DFT results

Calculations on cubic Co3La3Sb4 [I-43d, No. 220] with DFT-PBE yield a formation energy of -0.65 eV per atom.
With DFT-PBE, we obtain for WS3 [P-421m] a formation energy of -0.24 eV per atom.
With DFT-PBEsol, we obtain for Mg4SnSiO8 [F-43m] a formation energy of -2.59 eV per atom.
Calculations on orthorhombic ordered Ga0.25Al0.75P [Pmm2, No. 25] with MACE-MPA-0 (machine-learned potential) (remark: doubtful: it relaxed to a cell whose proportions differ from the given one's by over 8%) yield a formation energy of -0.33 eV per atom.
Calculations on orthorhombic Zn2Cd2Se3Te [Pmm2, No. 25] with DFT-PBE yield a formation energy of -0.59 eV per atom.
With DFT-r2SCAN, we obtain for trigonal Al3NAsSb [P3m1, No. 156] a formation energy of -0.30 eV per atom.
Calculations on monoclinic Al3Ga3Au2Ir2 [Pm, No. 6] with rSCAN (remark: doubtful: it includes the strain energy of another functional's geometry) yield a formation energy of -0.53 eV per atom.
Calculations on trigonal Ag3RbO2 [P-3m1, No. 164] with MACE-MPA-0 (machine-learned potential) yield a formation energy of -0.46 eV per atom.
With DFT-PBE, we obtain for monoclinic WCrAgS4 [P2/m, No. 10] a formation energy of -0.43 eV per atom.
With DFT-PBE, we obtain for CrCo2BSb [Cmcm] a formation energy of 0.08 eV per atom.
Calculations on Ti3Co2Ni2Si5 [Pmm2] with DFT-PBE yield a formation energy of -0.56 eV per atom.
Calculations on CaPbF4 [P4/nmm] with DFT (LDA) (remark: doubtful: it includes the strain energy of another functional's geometry) yield a formation energy of -3.16 eV per atom.